GGA-PBEsol gives cubic Dy6Al2O (No. 225) a formation energy of -0.85 eV per atom.
GGA-PBEsol predicts that ScTaPd6 (P4/mmm) has a volume of 15.1 Å³ per atom.
PET-OMat-S (machine-learned potential) predicts that Sc2HfZr2Co2 (P1) (+1% uniaxial strain along [100]) has an energy relative to the unstrained cell of 0.438 meV/atom and a uniaxial stress, positive in tension of 0.769 GPa.
DFT-LDA gives tetragonal PtMn (No. 123) a net magnetic moment of 0.00 μB per atom.
r2SCAN meta-GGA predicts that orthorhombic Hg2Pb3S3Se2 (No. 44) has a density of states within about 0.2 eV of the Fermi level of 0.103 states/eV per atom.
r2SCAN meta-GGA predicts that monoclinic Hf2NbVO8F2 (No. 8) (under 4 GPa pressure) has a density of 5.894 g/cm³, a mean distance to the nearest neighbour of 1.837 Å, a shortest distance from Hf to its first shell of neighbours of 2.001 Å and a change in volume of -17.50 %.
PET-OMat-S+D3(BJ) (machine-learned potential) predicts that triclinic C22H12N2O2S (No. 2) (under 2 GPa pressure) (remark: without LO-TO splitting) has a highest zone-center phonon frequency of 3191 cm⁻¹.
r2SCAN meta-GGA predicts that trigonal Hg2Be2SeTe3 (No. 156) (+2.4% biaxial strain parallel to (10-10)) (remark: doubtful) has a calculated band gap of 0.00 eV.